With B2GP-PLYP-D3(BJ)//ωB97X-D3(BJ), we obtain for the gas-phase dissociative ionization e⁻ + TaCl2(OEt) → TaCl(OEt) + Cl⁺ + 2 e⁻ (remark: not checked against measurements; a ground state's spin is unsure) a thermochemical threshold energy at 0 K of 17.65 eV.
Calculations on the gas-phase dissociative electron attachment e⁻ + AcOtBu → OtBu⁻ + CH3CO (parent molecule: tert-butyl acetate) with PBE0-D3(BJ)//ωB97X-D3(BJ) (remark: not checked against measurements) yield a thermochemical threshold energy at 0 K of 2.42 eV.
With PBE0-D3(BJ)//ωB97X-D3(BJ), we obtain for the gas-phase EI fragmentation TaOBr$_{2}$ + e⁻ → [TaOBr]⁺ + Br + 2e⁻ (remark: not checked against measurements) a thermochemical threshold energy at 0 K of 12.39 eV.
With PBE0-D3(BJ)//ωB97X-D3(BJ), we obtain for dissociative electron attachment to gas-phase GeH$_{3}$I yielding I⁻ and GeH$_{3}$ (remark: not checked against measurements) a thermochemical threshold energy at 0 K of -0.11 eV.
Calculations on dissociative electron attachment to gas-phase BFI$_{2}$ yielding I⁻ and BFI with B2GP-PLYP-D3(BJ)//ωB97X-D3(BJ) (remark: not checked against measurements) yield a thermochemical threshold energy at 0 K of 0.44 eV.
Calculations on the gas-phase dissociative ionization e⁻ + tBuCOOH → (CH3)2CC(O)OH + CH3⁺ + 2 e⁻ (parent molecule: pivalic acid) with PBE0-D3(BJ)//ωB97X-D3(BJ) yield a thermochemical threshold energy at 0 K of 13.11 eV.
With B2GP-PLYP-D3(BJ)//ωB97X-D3(BJ), we obtain for the gas-phase dissociative electron attachment e⁻ + Ta(NtBu)(OH) → Ta(NtBu)⁻ + OH (remark: not checked against measurements; spin-contaminated) a thermochemical threshold energy at 0 K of 4.84 eV.
With PBE0-D3(BJ)//ωB97X-D3(BJ), we obtain for the gas-phase ion-pair formation e⁻ + BiF5 → BiF4⁺ + F⁻ + e⁻ (remark: not checked against measurements) a thermochemical threshold energy at 0 K of 10.50 eV.
With B2GP-PLYP-D3(BJ)//ωB97X-D3(BJ), we obtain for the gas-phase dissociative electron attachment e⁻ + AlH2(hmds) → AlH2⁻ + hmds (hmds: bis(trimethylsilyl)amido) (remark: not checked against measurements) a thermochemical threshold energy at 0 K of 3.93 eV.
Calculations on the gas-phase dissociative electron attachment e⁻ + ZrF4(NCMe) → ZrF4⁻ + MeCN (NCMe: acetonitrile) with PBE0-D3(BJ)//ωB97X-D3(BJ) (remark: not checked against measurements) yield a thermochemical threshold energy at 0 K of 0.17 eV.
With r2SCAN-D4//ωB97X-D3(BJ), we obtain for dissociative electron capture by gaseous ReO$_{2}$F$_{3}$ to give ReO$_{2}$F$_{2}$⁻ and atomic fluorine (remark: not checked against measurements) a thermochemical threshold energy at 0 K of 1.99 eV.
With CCSD(T)//ωB97X-D3(BJ), we obtain for the gas-phase dissociative ionization e⁻ + OSiMe3 → SiMe3 + O⁺ + 2 e⁻ (parent molecule: trimethylsiloxyl radical) (remark: not checked against measurements) a thermochemical threshold energy at 0 K of 18.40 eV.